Al3NiPt2Hf3 in P-62m, No. 189, (10-10) face, film thickness 6.1 Å; DFT (LDA) (remark: doubtful); density of states within about 0.2 eV of the Fermi level: 0.862 states/eV per atom
Ca2BiAs in P4/mmm; HLE17 (remark: doubtful); density of states within about 0.2 eV of the Fermi level: 0.442 states/eV per atom; mean Fermi velocity: 7.651 10⁵ m/s
Al4RuSc5 in P4/mmm, No. 123, (110) face, film thickness 9.3 Å; DFT (LDA); density of states within about 0.2 eV of the Fermi level: 0.670 states/eV per atom
Ag5Al3, (100) film, about 9 Å thick ({103} on the underlying tetragonal axes); DFT (LDA); density of states within about 0.2 eV of the Fermi level: 0.335 states/eV per atom
BaRh2In, (10-10) film, about 12 Å thick (on the ordered crystal's own axes); DFT (LDA); density of states within about 0.2 eV of the Fermi level: 0.742 states/eV per atom
La5Mg6Sr, (001)-cut slab, slab thickness ca. 8 Å, Miller indices {110} referred to the underlying cubic lattice; LDA (VWN) (remark: doubtful); density of states within about 0.2 eV of the Fermi level: 1.355 states/eV per atom
Ti2BN in Cmcm, No. 63, (001) face, film thickness 9.0 Å; DFT-HSE06; density of states within about 0.2 eV of the Fermi level: 0.289 states/eV per atom
MgCu2In, (110) film, about 11 Å thick; DFT-PBEsol; density of states within about 0.2 eV of the Fermi level: 0.296 states/eV per atom
Ca2Ni in Pnma, (010) surface, 9.9 Å film; HSE12s; density of states within about 0.2 eV of the Fermi level: 0.539 states/eV per atom
AlZn2SrSi in I4mm, No. 107, (100) face, film thickness 10.6 Å; DFT (LDA); density of states within about 0.2 eV of the Fermi level: 0.315 states/eV per atom
Ti5O2, (001)-cut slab, thickness ≈ 8 Å, Hf substituted for the outermost Ti; DFT-r2SCAN; density of states within about 0.2 eV of the Fermi level: 0.776 states/eV per atom
CaCo2Si2N in I4/mmm, (100) surface, 7.4 Å film; DFT (LDA); density of states within about 0.2 eV of the Fermi level: 0.733 states/eV per atom